Computed values

## supported Cu_3 cluster on 1L SnS₂ (1T polytype), without surface reaction
PBEsol results
remark: the same calculation in r2SCAN+rVV10 missed its lab check; a much lower form may have been missed; rests on an intact structure that is metastable against reacting with the surface
energy of the heaped or upright form less the flat-lying form: -0.47 eV

## InGaZnO₄ (amorphous), O atom (bonded to 2 In and 1 Zn; 2.97 Å from the defect) at interstitial H (charge -1; as H on metal; nearest metals Zn at 1.6 Å, In at 1.9 Å, Zn at 2.6 Å, Ga at 3.0 Å and In at 3.3 Å)
r2SCAN results
remark: not checked against measurements; a learned potential made the glass; usually not the lowest form at this charge; without the cell's charged background, about 0.2 eV higher per unit of positive charge; with the core hole its sign may differ
initial-state O 1s core-level shift (CLS) from the mean O binding energy in the defect-free film: -0.73 eV
O 1s BE shift (initial state only, same atom, defective minus pristine): -0.10 eV

## nickel monosilicide (space group Pnma, #62), (011) surface, outer planes as cut: Ni2/Ni2/Si2/Si2 at depths of 0.0/0.4/1.1/2.1 Å, axes: 5.2 × 3.4 × 5.6 Å
optB88-vdW//rev-vdW-DF2 results
remark: not checked against measurements
γ_surf (at mid-range chemical potentials): 2.59 J/m2

## F atom transfer from adsorbed SiF₃N(CH₃)₂ to the Si-terminated (112) surface of tetragonal WSi₂, leaving SiF₂N(CH₃)₂*
optB88-vdW//rev-vdW-DF2 results
remark: the same calculation in rev-vdW-DF2 missed its lab check; the saddle has no imaginary mode on a rigid slab
activation barrier relative to the adsorbed reactant: 0.54 eV
apparent activation energy relative to the gas-phase reactant: -0.36 eV

## amorphous 1:3:2 indium-gallium-zinc oxide, Ga atom (bonded to 5 O; 2.85 Å from the defect) at an O vacancy holding one H (charge -1; as H on metal; the missing O was bonded to 3 Ga and 1 Zn; nearest metals Ga at 2.0 Å, Ga at 2.2 Å, Ga at 2.4 Å, Zn at 2.4 Å and Ga at 3.0 Å)
r2SCAN results
remark: such values missed their lab check; a learned potential made the glass; it may ionize in a larger cell; metals trap two of the electrons, and in HSE06 such forms are almost never as stable as charge +1; includes a lasting rearrangement of the glass; the sign means little, as η is near 1
⁷¹Ga quadrupolar coupling constant C_Q: 15.3 MHz
electric-field-gradient (EFG) asymmetry η: 0.90

## silicon (100) surface, 2×1 dimer reconstruction, with one hydrogen atom on each dimer atom, reaction Si-H* + Hf(NEtMe)4 → Si-NEtMe* + HfH(NEtMe)3 (Hf(NEtMe)4 = tetrakis(ethylmethylamido)hafnium), 1.18 nm² periodic slab, gas held at 10 Pa
transition-state theory on optB88-vdW//r2SCAN+rVV10 results
remark: r2SCAN+rVV10 missed its lab check on sticking probabilities; a higher saddle may lie on the way; an unconfirmed saddle; crowded by its periodic images; from a constrained structure, not a true saddle; with estimated vibrations
log10 of the rate constant from the adsorbed state in s⁻¹ at 250 °C: 1.3

## gas-phase dissociative electron attachment e⁻ + ZnHMe → ZnMe + H⁻
ωB97M-V//ωB97X-D3(BJ) results
remark: not checked against measurements
thermodynamic threshold (T = 0 K): 2.65 eV

## CH3CHO adsorbed on Al-terminated RuAl(100)
RPBE//rev-vdW-DF2 results
remark: the same calculation in rev-vdW-DF2 missed its lab check
E_ads (negative if bound): -1.03 eV
formation energy w.r.t. CH₄(g) + H₂O(g) + H₂(g): 1.67 eV